We ran HISS on oxygen vacancy near the a-La2O3/a-SiO2 interface (layer: amorphous SiO2, distance from interface 2: 4.6 Å, bonded atoms: 2 Si) (remark: one site in one model; a metastable level in HSE06; the same calculation in HSE06 missed its lab check) and found that its transition level above valence band of amorphous La2O3 (0/-1) is 5.24 eV and its transition level above valence band of amorphous La2O3 (-1/-2) is 5.09 eV.